According to r2SCAN+rVV10, the reaction O-H* + Ru(EtCp)2 → O-Ru(EtCp)* + EtCpH (Ru(EtCp)2 = bis(ethylcyclopentadienyl)ruthenium) at a full inhibitor layer of acetic acid (bound by AcOH + OH* → C2H3O2* + H2O; 6.7 per nm²), less one molecule per cell, on OH-terminated amorphous HfO2 (6.7 OH nm⁻²) (1.19 nm² of surface per supercell) (remark: a surface atom is drawn up, over an unknown barrier; an unconfirmed saddle; one patch of a glass that a learned potential made) has a reacting H-C distance at the transition state of 1.30 Å, a reacting Ru-O distance at the transition state of 2.14 Å, a reacting O-H distance at the transition state of 1.30 Å, a reacting Ru-C distance at the transition state (shortest of 5) of 2.17 Å and a reacting Ru-C distance at the transition state (longest of 5) of 2.99 Å.
According to r2SCAN+rVV10, the reaction O-H* + CoCp2 → O-Co(C5H5)* + CpH (CoCp2 = bis(cyclopentadienyl)cobalt) at a full inhibitor layer of (dimethylamino)trimethylsilane (bound by SiMe3(NMe2) + H* → SiC3H9* + C2H7N; 0.7 per nm²) on methylated a-SiO2 representing SiOCH, with surface densities of 2.8 nm⁻² for Si-CH3 and 1.4 nm⁻² for OH (1.45 nm² of surface per supercell) (remark: one patch of a glass that a learned potential made; the slab may have a lower form) has a reacting H-C distance at the transition state of 1.38 Å, a reacting Co-O distance at the transition state of 1.92 Å, a reacting O-H distance at the transition state of 1.24 Å, a reacting Co-C distance at the transition state (shortest of 5) of 2.15 Å and a reacting Co-C distance at the transition state (longest of 5) of 3.40 Å.
According to r2SCAN+rVV10, the reaction N-H* + Ru(EtCp)2 → N-Ru(EtCp)* + EtCpH (Ru(EtCp)2 = bis(ethylcyclopentadienyl)ruthenium) at a full inhibitor layer of trichloro(propyl)silane (bound by Si(nPr)Cl3 + H* → SiC3H7Cl2* + HCl; 2.6 per nm²) on amorphous Si3N4 with 4.3 NH2 and 4.3 NH per nm² (1.16 nm² cell) (remark: one patch of a glass that a learned potential made; the slab has a lower form) has a reacting H-C distance at the transition state of 3.03 Å, a reacting Ru-N distance at the transition state of 2.22 Å, a reacting N-H distance at the transition state of 1.65 Å, a reacting Ru-C distance at the transition state (shortest of 5) of 2.19 Å and a reacting Ru-C distance at the transition state (longest of 5) of 3.51 Å.
According to r2SCAN+rVV10, the reaction O-H* + AlMe2(OiPr) → O-AlMe(OiPr)* + CH4 (AlMe2(OiPr) = isopropoxodimethylaluminium) at a full inhibitor layer of aniline (bound by aniline + OH* → C6H6N* + H2O; 4.5 per nm²), less one molecule per cell, on OH-terminated amorphous Al2O3 (7.2 OH nm⁻²) (1.11 nm² of surface per supercell) (remark: an unconfirmed saddle; one patch of a glass that a learned potential made; other bonds change too; the slab has a lower form) has a reacting H-C distance at the transition state of 1.47 Å, a reacting Al-O distance at the transition state of 1.99 Å, a reacting O-H distance at the transition state of 1.23 Å and a reacting Al-C distance at the transition state of 2.12 Å.